DFT results

| crystal | case | theory | remark | log10 uptake rate on W(110) minus log10 uptake rate on Si3N4 at 250 °C | log10 uptake rate on W(110) minus log10 uptake rate on Si3N4 at 400 °C | log10 uptake rate on W(110) minus log10 uptake rate on Si3N4 at 550 °C |
|---|---|---|---|---|---|---|
| bare W(110) vs. amorphous Si3N4 (4.3 nm⁻² NH2, 4.3 nm⁻² NH) | initial uptake of SiH2I2 after the inhibitor (dimethylamino)trimethylsilane (100 Pa; a layer with a one-molecule gap in each cell wherever it stays), precursor pressure of 10 Pa | transition-state theory on optB88-vdW//r2SCAN+rVV10 (no better than guessing on published processes) | r2SCAN+rVV10 missed its lab check on sticking probabilities; first steps on ideal surfaces, not a film's selectivity; one patch of a glass that a learned potential made; the slab has a lower form; this approach missed its lab check on selectivity; uptake on W(110) may be too high | 1.0 | 2.1 | 2.7 |